formula  system  method  remark  thermochemical threshold at 0 K [eV]
gas-phase ion-pair formation e⁻ + Ga(vinyl) → Ga⁺ + C2H3⁻ + e⁻  -  PBE0-D3(BJ)//ωB97X-D3(BJ)  not checked against measurements  8.47
dissociative electron attachment to gas-phase SiF3(NH2) forming NH2⁻ and SiF3  -  B2GP-PLYP-D3(BJ)//ωB97X-D3(BJ)  not checked against measurements  4.38
FeF(CO)3⁻ + CO⁺ ion-pair channel of gas-phase FeF(CO)4 under electron impact  -  ωB97M-V//ωB97X-D3(BJ)  not checked against measurements; the double hybrid and the other functionals disagree; spin-contaminated  12.71
gas-phase dissociative ionization e⁻ + InCl2(NHtBu) → InCl2⁺ + NHtBu + 2 e⁻  -  B2GP-PLYP-D3(BJ)//ωB97X-D3(BJ)  not checked against measurements  10.90
BHCl⁺ formation from gas-phase BHFCl (e⁻ + BHFCl → BHCl⁺ + F + 2e⁻)  -  r²SCAN-D4//ωB97X-D3(BJ)  not checked against measurements  14.82
the gas-phase dissociative electron attachment e⁻ + GeHF2Cl → GeHF2 + Cl⁻  -  ωB97M-V//ωB97X-D3(BJ)  not checked against measurements  0.50
gas-phase EI fragmentation pathway TeF6 + e⁻ → TeF5 + F⁺ + 2e⁻  -  B2GP-PLYP-D3(BJ)//ωB97X-D3(BJ)  not checked against measurements  21.59
gas-phase dissociative electron attachment e⁻ + Pt(MeCp)Me3 → Pt(MeCp)Me2 + CH3⁻  -  PBE0-D3(BJ)//ωB97X-D3(BJ)  not checked against measurements  2.24
electron-impact ion-pair formation from gas-phase CHF2I giving CF2I⁺ and H⁻  -  B2GP-PLYP-D3(BJ)//ωB97X-D3(BJ)  not checked against measurements  11.66
gas-phase DEA reaction SiH3(NH2) + e⁻ → SiH2(NH2)⁻ + H  -  B2GP-PLYP-D3(BJ)//ωB97X-D3(BJ)  not checked against measurements  2.92
the gas-phase dissociative electron attachment e⁻ + P(NMe2) → P⁻ + NMe2  -  r²SCAN-D4//ωB97X-D3(BJ)  not checked against measurements  1.90
the gas-phase dissociative electron attachment e⁻ + GeMe3(O2CH) → GeMe3⁻ + O2CH  -  B2GP-PLYP-D3(BJ)//ωB97X-D3(BJ)  not checked against measurements  3.59
gas-phase dissociative ionization e⁻ + n-C3F7I → n-C3F7 + I⁺ + 2 e⁻  parent molecule: heptafluoro-1-iodopropane  r²SCAN-D4//ωB97X-D3(BJ)  -  12.46
gas-phase dissociative ionization e⁻ + GaF3(NHMe2) → GaF2(NHMe2)⁺ + F + 2 e⁻  -  B2GP-PLYP-D3(BJ)//ωB97X-D3(BJ)  not checked against measurements  12.47
gas-phase dissociative ionization e⁻ + GaBr3(NCMe) → GaBr3 + MeCN⁺ + 2 e⁻  NCMe: acetonitrile  ωB97M-V//ωB97X-D3(BJ)  not checked against measurements  12.69
gas-phase dissociative electron attachment e⁻ + Si(nPr)(OMe)3 → Si(nPr)(OMe)2 + OCH3⁻  -  ωB97M-V//ωB97X-D3(BJ)  not checked against measurements  3.80
the gas-phase dissociative electron attachment e⁻ + Si(O)H → SiH + O⁻  -  PBE0-D3(BJ)//ωB97X-D3(BJ)  not checked against measurements  4.53
gas-phase dissociative ionization e⁻ + MoCl3(NEt2) → MoCl2(NEt2) + Cl⁺ + 2 e⁻  -  PBE0-D3(BJ)//ωB97X-D3(BJ)  not checked against measurements  16.39
BiF⁺ formation from gas-phase BiF2 (e⁻ + BiF2 → BiF⁺ + F + 2e⁻)  -  r²SCAN-D4//ωB97X-D3(BJ)  not checked against measurements  12.33
electron-impact ion-pair formation from gas-phase TiCl3(OH) giving TiCl2(OH)⁺ and Cl⁻  -  PBE0-D3(BJ)//ωB97X-D3(BJ)  not checked against measurements  8.85
WO2I + I⁻ channel of DEA to gaseous WO2I2  -  B2GP-PLYP-D3(BJ)//ωB97X-D3(BJ)  not checked against measurements  0.61
gas-phase dissociative electron attachment e⁻ + InBr3(OMe2) → InBr3⁻ + Me2O  -  PBE0-D3(BJ)//ωB97X-D3(BJ)  not checked against measurements  -1.56
gas-phase dissociative ionization e⁻ + nPrSH → CH3CH2CH2S + H⁺ + 2 e⁻  parent molecule: 1-propanethiol  CCSD(T)//ωB97X-D3(BJ)  not checked against measurements  17.27
the gas-phase ion-pair formation e⁻ + RuOF → RuF⁺ + O⁻ + e⁻  -  ωB97M-V//ωB97X-D3(BJ)  not checked against measurements; unsure, as CCSD(T) disagrees; a ground state's spin is unsure  11.74
the gas-phase dissociative ionization e⁻ + Mo(iPrCp)H → MoH + iPrCp⁺ (rearranged) + 2 e⁻  -  ωB97M-V//ωB97X-D3(BJ)  not checked against measurements; a ground state's spin is unsure  10.17
gas-phase dissociative electron attachment e⁻ + Sb(iPr)Cl2 → Sb(iPr)Cl + Cl⁻  -  CCSD(T)//ωB97X-D3(BJ)  not checked against measurements  -0.06
OH⁺ + IrCl2 + 2e⁻ fragmentation channel of gas-phase IrCl2(OH) under electron impact  -  CCSD(T)//ωB97X-D3(BJ)  not checked against measurements; a ground state's spin is unsure  15.53
dissociative electron attachment to gas-phase MgCl(OH) forming OH⁻ and MgCl  -  PBE0-D3(BJ)//ωB97X-D3(BJ)  not checked against measurements  2.79
the gas-phase dissociative electron attachment e⁻ + TaCl2Br2 → TaCl2Br⁻ + Br  -  PBE0-D3(BJ)//ωB97X-D3(BJ)  not checked against measurements  2.28
gas-phase dissociative ionization e⁻ + Zn(MeCp)2 → Zn(MeCp)⁺ + MeCp + 2 e⁻  -  r²SCAN-D4//ωB97X-D3(BJ)  not checked against measurements  9.94
gas-phase DEA reaction MgF(NH2) + e⁻ → Mg(NH2)⁻ + F  -  r²SCAN-D4//ωB97X-D3(BJ)  not checked against measurements  5.04
gas-phase ion-pair formation e⁻ + MoCl3(PMe3) → MoCl3⁻ + PMe3⁺ + e⁻  -  PBE0-D3(BJ)//ωB97X-D3(BJ)  not checked against measurements; a ground state's spin is unsure  6.74